Computed values

DD-PBE0 gives O interstitial in 10:1:1 (In:Ga:Zn) amorphous In-Ga-Zn oxide (site hosting a peroxo group at defect charge 0, one O having In neighbors at 2.29 and 2.37 Å, its partner Zn at 2.07 Å and In at 2.18 and 2.30 Å) (remark: a learned potential made the glass; not checked against measurements, and a related check on crystals missed; a single hole may be bound too weakly; one site in one model) a (0/−) thermodynamic transition level below the conduction band edge of 0.95 eV, a (−/2−) thermodynamic transition level below the conduction band edge of 0.95 eV, a (0/−) thermodynamic transition level above the valence band edge of 1.81 eV and a (−/2−) thermodynamic transition level above the valence band edge of 1.81 eV. HSE06 predicts that N on O's site in amorphous Ga-Zn oxide (Ga:Zn = 1:5) (mean over 5 sites with 4 Zn around the replaced O) (remark: a learned potential made the glass; not checked against measurements, and a related check on crystals missed; a single hole may be bound too weakly) has a (+/0) thermodynamic transition level below the conduction band edge of 1.26 eV, a (0/−) thermodynamic transition level below the conduction band edge of 1.00 eV, a (+/0) thermodynamic transition level above the valence band edge of 1.27 eV and a (0/−) thermodynamic transition level above the valence band edge of 1.52 eV. DD-PBE0 predicts that one N atom replacing one O atom in amorphous In-Ga-Zn oxide (In:Ga:Zn atomic ratio 2:3:1) (first shell of the O site before the defect is introduced: Ga at 1.83 Å, In at 2.01 and 2.33 Å) (remark: a learned potential made the glass; not checked against measurements, and a related check on crystals missed; a single hole may be bound too weakly; one site in one model) has a (+/0) thermodynamic transition level below the conduction band edge of 1.76 eV, a (0/−) thermodynamic transition level below the conduction band edge of 1.39 eV, a (+/0) thermodynamic transition level above the valence band edge of 2.08 eV and a (0/−) thermodynamic transition level above the valence band edge of 2.45 eV. r2SCAN gives a-In-Ga-O (In:Ga = 1:5) containing an O_i defect (at a site where it rests at charge 0 as a peroxide ion, with O bonded to Ga at 1.88 Å, In at 2.13 Å, and O bonded to Ga at 1.86 Å) (remark: a learned potential made the glass; not checked against measurements, and a related check on crystals missed; a single hole may be bound too weakly; one site in one model) a (0/−) thermodynamic transition level below the conduction band edge of 0.92 eV and a (0/−) thermodynamic transition level above the valence band edge of 1.12 eV. HSE06 (relaxed in HSE06) predicts that H interstitial in 4:2:3 (In:Ga:Zn) amorphous In-Ga-Zn oxide (averaged across samples) (remark: a learned potential made the glass; not checked against measurements; the RPA puts such levels lower in energy; some of its traps are shallow in r2SCAN, and may ionise in a larger cell) has a depth of the thermodynamic transition level ε(+1/-1) below the CBM, using the most stable site for each charge of -0.72 eV. r2SCAN gives a-In-Zn-O (In:Zn = 1:1) containing an O_i defect (site forming a peroxide O–O dimer in charge state 0, first O bound to In (2.16 Å) and In (2.16 Å), second to Zn (2.01 Å) and In (2.23 Å)) (remark: a learned potential made the glass; not checked against measurements, and a related check on crystals missed; the RPA puts such levels lower in energy; one site in one model) a (0/2−) thermodynamic transition level below the conduction band edge of 0.39 eV. r2SCAN gives chlorine substituting for oxygen in amorphous InGaZnO4 generated with a cooling rate of 270 K/ps (at an O site with original Ga–O bonds of 1.90 and 2.04 Å and In–O bonds of 2.12 and 2.30 Å) (remark: a learned potential made the glass; not checked against measurements; one site in one model; includes a lasting rearrangement of the glass) a (+/−) thermodynamic transition level below the conduction band edge of -0.95 eV. rev-vdW-DF2 predicts that C_B next to an adsorbed H atom in freestanding single-layer h-BN (remark: the same atoms are lower as another defect; the conduction band edge is a weakly bound state; such values missed their lab check) has a (2+/0) thermodynamic transition level below the conduction band edge of 5.52 eV. DD-PBE0 predicts that N on O's site in amorphous In-Ga oxide (In:Ga = 3:1) (at an O site originally bonded to Ga at 1.95 Å, In at 2.14 Å, In at 2.26 Å, In at 2.45 Å) (remark: a learned potential made the glass; not checked against measurements, and a related check on crystals missed; a single hole may be bound too weakly; one site in one model) has a (+/0) thermodynamic transition level below the conduction band edge of 0.85 eV, a (0/−) thermodynamic transition level below the conduction band edge of 1.09 eV, a (+/0) thermodynamic transition level above the valence band edge of 2.17 eV and a (0/−) thermodynamic transition level above the valence band edge of 1.92 eV. HSE06 predicts that interstitial H in amorphous In-Ga-Zn oxide (In:Ga:Zn = 1:2:1) (171-atom sample no. 3) (remark: a learned potential made the glass; not checked against measurements; the RPA puts such levels lower in energy) has a conduction band minimum minus the (+1/-1) transition level from the lowest formation energy over sites in each charge state (only the hydride included for -1) of -0.74 eV and a depth of the thermodynamic transition level ε(+1/-1) below the CBM, using the most stable site for each charge of -0.62 eV. DD-PBE0 gives interstitial molecular O2 in amorphous In-Ga-Zn-O with In:Ga:Zn of 3:1:2 (next to a void, where at charge 0 it settles as molecular O2 in the triplet state, both O atoms lacking bonds to metal cations) (remark: a learned potential made the glass; not checked against measurements, and a related check on crystals missed; one site in one model) a (0/−) thermodynamic transition level below the conduction band edge of 0.26 eV. DD-PBE0 predicts that interstitial molecular O2 in amorphous In-Ga-Zn-O with In:Ga:Zn of 1:1:4 (next to a void, where at charge 0 it settles as molecular O2 in the triplet state, both O atoms lacking bonds to metal cations) (remark: a learned potential made the glass; not checked against measurements, and a related check on crystals missed; one site in one model) has a (0/2−) thermodynamic transition level below the conduction band edge of 0.92 eV, a (0/−) thermodynamic transition level below the conduction band edge of 1.18 eV and a (−/2−) thermodynamic transition level below the conduction band edge of 0.65 eV.